compound, symmetry, case, method, remark, surface energy [J/m^2]
Sc4RhPd2Ag(10-10), "R-3m, #166", 6.7 Å film, optB88-vdW, doubtful: it includes the strain energy of another functional's geometry, 1.51
ZrTiGe(0 0 1), "I4/mmm, #139", 22.3 Å film, BEEF-vdW, doubtful: it includes the strain energy of another functional's geometry, 1.75
Mn2CuAs2O8, P-1, "(001) surface, 12.3 Å film", DFT-PBEsol, -, 0.37
Pt4Cu5(1 0 0), "I4/mmm, #139", 7.9 Å film, MEAM (force field), -, 1.74
V2Ni3(1 1 0), "Cmcm, #63", 8.3 Å film, DFT-r2SCAN, -, 2.65
Y2PdGe(1 1 0), "Amm2, #38", 11.5 Å film, DFT-HSE06, doubtful: it includes the strain energy of another functional's geometry, 1.08
Pt8Sb(1 0 0), "I4/mmm, #139", 8.4 Å film, DFT-HSE06, doubtful: it includes the strain energy of another functional's geometry, 1.88
CaCuAs(1 1 0), "I4_1md, #109", 4.3 Å film, DFT (LDA), doubtful: it includes the strain energy of another functional's geometry, 1.14
Cd5S3Se2(0 1 0), "Imm2, #44", 10.5 Å film, Stillinger-Weber (force field), -, 0.81
LiAuP2(0 1 0), "C2/m, #12", 14.5 Å film, DFT (LDA), doubtful: it includes the strain energy of another functional's geometry, 1.08
Mn2Fe2PdNi3(1 1 0), "P4/mmm, #123", 7.5 Å film, DFT-PBEsol, -, 2.25
HgZnSSe(0 1 0), "Pm, #6", 14.1 Å film, DFT-PBEsol, -, 0.23
Co2AgAl3(1 1 0), "P4/mmm, #123", 4.0 Å film, PBEsol+SOC, -, 1.95
Fe5C2, C2/c, "(001) surface, 9.7 Å film", DFT-HSE06, doubtful: it includes the strain energy of another functional's geometry, 1.82
InBi, P63mc, "(11-20) surface, 7.1 Å film", DFT-HSE06, doubtful: it includes the strain energy of another functional's geometry, 0.26
MgCuP(10-10), "P-62m, #189", 5.4 Å film, r2SCAN+rVV10, -, 1.39